Simulation summary

Compound  Symmetry  Theory  Bulk modulus [GPa]  experiment
KCaIrH6  F-43m  MACE-MPA-0 (machine-learned potential)  43  -
ScZrRu2  P4/mmm  MACE-MPA-0 (machine-learned potential)  158  -
GaAl3N2P2  P3m1  DFT-LDA  118  -
MgS  F-43m  GGA-PBEsol  58  MgS (Fm-3m): bulk modulus = 78.9 GPa